{"compound": "α-quartz GeO2", "space_group": "P3121", "system": "interstitial Ag", "method": "r²SCAN", "Bader charge of the Ag atom (defect charge +2) [e]": 1.07, "Bader charge of the Ag atom (defect charge +1) [e]": 0.66}
{"compound": "zinc-blende InSb", "space_group": "F-43m", "system": "interstitial Ag", "method": "r2SCAN+rVV10", "Bader charge of the Ag atom (defect charge +1) [e]": 0.06}
{"compound": "MgSe2Zn", "space_group": "P-4m2, No. 115", "system": "Ag substituting for Mg (Ag_Mg), alloy with ordered site occupancies", "method": "r2SCAN+rVV10", "Bader charge of the Ag atom (defect charge -1) [e]": 0.28}
{"compound": "Al2AsSb", "space_group": "P-4m2, No. 115", "system": "Ag substituting for Al (Ag_Al), alloy with ordered site occupancies", "method": "r2SCAN+rVV10", "remark": "this charge state isn't settled", "Bader charge of the Ag atom (defect charge 0) [e]": -0.01}
{"compound": "orthorhombic tantalum(V) nitride", "system": "Ag in an interstitial position (Ag_i)", "method": "r²SCAN", "Bader charge of the Ag atom (defect charge +3) [e]": 0.73, "Bader charge of the Ag atom (defect charge +1) [e]": 0.52}